Simulation summary

Calculations on a Zn atom (neighbours O at 1.89, 1.94 and 2.16 Å; H at 1.82 Å; nearest metal Zn at 2.83 Å; 1.82 Å from the defect) at an O vacancy holding two H (charge 0; as two H on metals; the missing O was bonded to 1 In and 3 Zn; nearest metals Zn at 1.9 Å, In at 2.0 Å, Zn at 2.1 Å, Zn at 2.9 Å and Zn at 3.1 Å) in low-density a-InGaZnO₄ (ρ = 4.75 g/cm³) with r2SCAN (remark: not checked against measurements; a learned potential made the glass; with the core hole its sign may differ) yield a Zn 1s XPS binding energy shift (initial-state approximation) referenced to the mean of all Zn sites in the defect-free film of 0.77 eV and an initial-state zinc 1s core-electron binding energy minus that of the same atom without the defect of 0.55 eV.